Calculated properties

| crystal | symmetry | system | lab value | theory | remark | result |
|---|---|---|---|---|---|---|
| CHNH* -> HCN* + H* on PtSi(011) with Si termination, in the b < a < c setting | - | - | - | rev-vdW-DF2 | - | N-H distance in the transition state (breaking bond) 1.78 Å; magnitude of the transition state's imaginary frequency (rigid slab) 575 cm-1; net Bader charge on the adsorbate in the transition state -0.90 e; zero-point correction to the forward barrier -0.21 eV |
| Mo (110), bare | - | tricarbonyl(trimethylenemethane)ruthenium adsorbed on a full inhibitor layer of butanal (bound by butanal → C4H7O* + ½ H2; 5.9 per nm²), slab cell with a surface area of 1.54 nm² | - | rev-vdW-DF2//r2SCAN+rVV10 | not checked against measurements | molecular adsorption energy (negative if bound) -0.38 eV |
| B on the Si site at the (103)[010] symmetric tilt grain boundary in C11b WSi$_{2}$ | - | area per solute atom of 1.00 nm² | - | GGA-PBEsol | not checked against measurements | Rice-Wang change in the work of separation per solute atom (negative if embrittling) (solute at its most stable site on either fracture surface) -0.17 eV |
| amorphous Al2O3 with 7.2 OH per nm² | - | C atom (bonded to 2 H, N and C; one of 2 alike) of intact adsorbed SiH3(NEt2), coverage 0.90 per nm² | - | PBEsol ΔSCF on r2SCAN+rVV10 geometries | its lab check passed, but had no case like this; one small patch, and a learned potential made the glass; the surface is metastable, as it has a lower form | core-level C 1s binding energy (from the vacuum level of the adsorbate-free surface, calibrated to one measured line) 291.10 eV |
| aqueous ligand substitution [Zr(OH)$_{4}$(H$_{2}$O)$_{2}$] + C$_{2}$H$_{8}$O$_{7}$P$_{2}$ → [Zr(C$_{2}$H$_{5}$O$_{7}$P$_{2}$)(OH)(H$_{2}$O)$_{4}$] + H$_{2}$O | - | ligand, in any protonation state: 1-hydroxyethane-1,1-diphosphonate | - | ωB97M-V/C-PCM//B3LYP-D4 with no outer waters | not checked against measurements, and ωB97M-V/SMD's mean absolute error on binding constants is 8.1 log units | log10 of the equilibrium constant at 25 °C 17.4 |
| polar Pca2₁ phase of ZrO$_{2}$ with 6.25 cat.% Y and compensating vacancies on 1.56% of O sites | - | Zr$_{30}$Y$_{2}$O$_{63}$ SQS (one configuration), (001) film strained biaxially by 0%, collective polarization reversal, anions crossing the cation planes, Pbcm-mediated | - | r2SCAN+rVV10 | - | volume per cation site (at the transition state) 33.48 Å³; theoretical band gap (at the transition state) 3.64 eV |
| wurtzite AlN with Sc on 16.7% of the cation sites, with the dopants confined to every second basal plane | - | stress-free, Al40Sc8N48 cell | - | LDA | - | lattice constant a 3.159 Å; lattice constant c 4.972 Å |
| α-AlF$_{3}$(01$\bar{1}$2), 5c site | - | reaction Al* + 3 F* + 3 SiI4(g) → Al vacancy + AlI3(g) + 3 SiFI3(g) at a top Al atom (originally bonded to 5 F), A = 1.92 nm² per surface cell | - | RPBE//r2SCAN+rVV10 | r2SCAN+rVV10 missed its lab check on which materials etch | overall reaction energy per atom removed 2.61 eV |
| Si(001)-2×1 without spectator adsorbates | - | band of the bend of SiH bonded to three Si (2 modes per cell) at the reacting site before the step H* + Cl* → HCl(g) (at neighbouring atoms of two dimers in one row (Si-H and Ge-Cl)), A$_{cell}$ = 2.4 nm² | - | GGA-PBEsol | - | harmonic wavenumber (intensity-weighted mean) 562 cm-1 |
| manganese atom replacing tungsten next to a missing sulfur atom in a free-standing 2H-WS$_{2}$ monolayer | - | - | - | r2SCAN+rVV10 | not checked against measurements | binding energy (positive if they attract) (between neutral defects) 1.10 eV |
| initially clean m-ZrO$_{2}$($\bar{1}$11) with an adsorbed HF density of 6.8 × 10¹⁴ cm⁻² | - | A = 1.33 nm² per surface cell | - | HSE06//r2SCAN+rVV10 | a rebuilt layer, which a real surface needn't reach | highest occupied level of the slab (relative to vacuum) -8.22 eV; lowest unoccupied level of the slab (relative to vacuum) -3.05 eV |
| orthorhombic intermetallic YCd$_{3}$ | Cmcm, no. 63 | at the r2SCAN equilibrium geometry, lattice constants ordered c < a < b | - | GGA-PBEsol | - | mean Fermi velocity 6.44 ×10⁵ m/s |
| bare m-HfO$_{2}$($\bar{1}$11) surface | - | surface O atom (bonded to 2 Hf, and to Si of the adsorbate; level with the adsorbate-free surface's top heavy atom) beside the adsorbed product of the step SiMe3Cl → SiMe3* + Cl*, at a coverage of 0.76/nm² | - | r2SCAN ΔSCF on r2SCAN+rVV10 geometries | its lab check passed, but had no case like this; the product may have lower forms | core-level O 1s binding energy (from the vacuum level of the adsorbate-free surface, calibrated to one measured line) 536.06 eV; core-level O 1s binding-energy shift (relative to the substrate's own line) 0.58 eV; initial-state part of the O 1s shift (relative to the substrate's own line) -0.03 eV; final-state (screening) part of the O 1s shift (relative to the substrate's own line) 0.61 eV |
| gas-phase reaction Al(Me-amd)(CH3)2 → Al(Me-amd)(CH3) + CH3 | - | Me-amd: N,N'-dimethylacetamidinate | - | PBE0-D3(BJ) | not checked against measurements | reaction enthalpy at 298 K 342.9 kJ/mol; reaction entropy at 298 K and 1 bar 160 J/(mol K) |
| C | Fd-3m | B on C's site next to Ge on C's site, charge +1, C3v symmetry, atom: the defect's B, with 3 C and 1 Ge as neighbours | - | HSE06 at r2SCAN's lattice | - | single-atom (Einstein) wavenumber (stiffest axis, with all other atoms held) 1034 cm-1 |
| 4H-silicon carbide | - | defect pair of a fluorine-on-carbon substitution and a phosphorus-on-carbon substitution (F$_{\mathrm{C}}$–P$_{\mathrm{C}}$), most stable geometry for each charge state | - | HSE06 | not checked against measurements | lowest principal value of the elastic dipole (positive if it expands the crystal) (charge +2, Fermi level at the valence band top) 9.0 eV; middle principal value of the elastic dipole (positive if it expands the crystal) (charge +2, Fermi level at the valence band top) 19.0 eV; highest principal value of the elastic dipole (positive if it expands the crystal) (charge +2, Fermi level at the valence band top) 36.8 eV |
| tetragonal molybdenum disilicide | I4/mmm, no. 139 | N atoms randomly occupying interstitial sites, N$_{defects}$/N$_{sites}$ = 12.2/100 | - | GGA-PBEsol | not fully relaxed | density of states at the Fermi level 0.18 states/(eV atom) |
| Hf5Si3 | P63/mcm | - | a = 7.89, c = 5.55 Å (Mn5Si3 type) | r²SCAN | - | lattice constant a 7.861 Å; lattice constant c 5.481 Å |
| AlMeCl2 adsorbed on bare CoSi2(111), ending in a Si-Co-Si trilayer | - | molecularly adsorbed at 0.91 per nm² | - | r2SCAN+rVV10 | at best metastable, as a reacted form is lower in r2SCAN+rVV10 | shortest bond from adsorbate Al to surface Co 2.40 Å; shortest bond from adsorbate Cl to surface Si 2.31 Å; largest change in Al-Cl bond length on adsorption 0.246 Å; largest change in Al-C bond length on adsorption 0.021 Å; largest change in C-H bond length on adsorption 0.003 Å |
| zinc-blende GeSi | F-43m | Pd on Ge's site | - | HSE06 | less sure for a partly filled d or f shell | transition level above valence band (0/-1) 0.65 eV; transition level below conduction band (0/-1) 0.44 eV |
| Cu-site Ag in amorphous Cu$_{50}$Zr$_{50}$ | - | site-averaged | - | RPBE on r2SCAN geometries | not checked against measurements; a learned potential made the glass; only 1 site gave a value; sites were chosen for an easy hop of the host's atom | barrier to hop into a neighbouring Cu vacancy 1.39 eV |
| hydrogen-passivated germanium (110) surface outside the reaction site | - | reaction SnCl4(g) → SnCl3* + Cl* (dissociative adsorption) at two bonded surface atoms (bare Ge and bare Ge), lateral cell area of 1.36 nm² | - | r2SCAN+rVV10 | not checked against measurements | reaction energy (from the separated reactants to the product) -2.43 eV |
| amorphous In-Ga-Zn oxide (In:Ga:Zn = 1:1:2) | - | O atom (bonded to 1 In and 2 Ga; 3.64 Å from the defect) at interstitial H (charge +1; as a hydroxyl; nearest metals Zn at 2.6 Å, In at 2.6 Å, In at 2.8 Å, Zn at 2.8 Å and Ga at 3.0 Å) | - | LAK on r2SCAN geometries | such values missed their lab check; a learned potential made the glass | quadrupole coupling C_Q of ¹⁷O 4.46 MHz |
| TaF$_{5}$ + (CH$_{3}$)$_{3}$CNH$_{2}$ → Ta((CH$_{3}$)$_{3}$CNH)F$_{4}$ + HF (protonolysis, gas phase) | - | - | - | ωB97X-D3(BJ) | - | reaction entropy at 298 K and 1 bar -23.2 J/(mol K); zero-point contribution to the reaction enthalpy -8.4 kJ/mol |
| clean rutile SnO$_{2}$(110) surface | - | Cl atom (in Cl3Hf; bonded to Hf) of the adsorbed product of the step HfCl4 → HfCl3* + Cl*, at a coverage of 0.78/nm² | - | HSE06 ΔSCF on r2SCAN+rVV10 geometries | its lab check passed, but had no case like this; the product may have lower forms | core-level Cl 2p3/2 binding energy (from the vacuum level of the adsorbate-free surface, calibrated to one measured line) 205.26 eV |
| clean (110) surface of RuAl | - | surface Ru atom (bonded to H, 6 Al and 4 Ru, and to C of the adsorbate; 0.2 Å above the adsorbate-free surface's top heavy atom; one of 2 alike) beside intact adsorbed (benzene)(1,3-cyclohexadiene)ruthenium, at a coverage of 1.00/nm² | - | r2SCAN ΔSCF on r2SCAN+rVV10 geometries | its lab check passed, but had no case like this; partly dissociated, with a bond stretched by over 18%; its calibration, in a metal, may not carry over; at best metastable, as a reacted form is lower | core-level Ru 3d5/2 binding energy (from the Fermi level, calibrated to one measured line) 278.93 eV |
| wurtzite GaN alloyed with B at 8.33% of the cation sites | - | (0001) monodomain film, in-plane biaxial strain -3%, a single quasi-random Ga$_{44}$B$_{4}$N$_{48}$ configuration | - | GGA-PBEsol | not checked against measurements; functionals disagree widely | piezoelectric constant e33 0.18 C/m² |
| the reaction CNH* → NH* + C* on Al/Ni-terminated NiAl(110) | - | - | - | r2SCAN+rVV10//rev-vdW-DF2 | the same calculation in rev-vdW-DF2 missed its lab check | activation barrier from the adsorbed reactant 1.03 eV |
| the reaction Ti(NH2)F* + H* → Ti(NH2)* + HF* on N/Ti-terminated TiN(100) | - | - | - | harmonic transition-state theory on RPBE//rev-vdW-DF2 | freeing the products takes more than this barrier; a much lower path may exist; a reactant or product has no intact minimum | log10 of the forward rate constant in s⁻¹ (200 °C, per site at unit coverages) -13.2; log10 of the forward rate constant in s⁻¹ (300 °C, per site at unit coverages) -8.6; log10 of the forward rate constant in s⁻¹ (400 °C, per site at unit coverages) -5.3 |
| rock-salt ZrN | Fm-3m | - | a = 4.61 Å (rock salt) | GGA-PBEsol | - | lattice constant a 4.5524 Å |
| gaseous InH3(AsH3) | - | name: (arsine)trihydridoindium | - | ωB97M-V//ωB97X-D3(BJ) | not checked against measurements | vertical ionization energy 9.90 eV; adiabatic ionization energy (the cation is in loosely held pieces) 7.48 eV; adiabatic electron affinity 0.27 eV; anion vertical detachment energy 1.24 eV |
| amorphous SiO$_{2}$ with 4.1 OH/nm² | - | reaction O-H* + Hf(OtBu)4 → O-Hf(OtBu)3* + tBuOH (Hf(OtBu)4 = tetrakis(tert-butoxo)hafnium) at a full inhibitor layer of acetic acid (bound by AcOH + OH* → C2H3O2* + H2O; 3.4 per nm²), less one molecule per cell,, slab cell with a surface area of 1.45 nm² | - | optB88-vdW//r2SCAN+rVV10 | not checked against measurements; an unconfirmed saddle; one patch of a glass that a learned potential made; the slab has a lower form | transition-state energy (relative to the separated reactants) -1.24 eV; activation barrier (from the adsorbed state) 0.21 eV |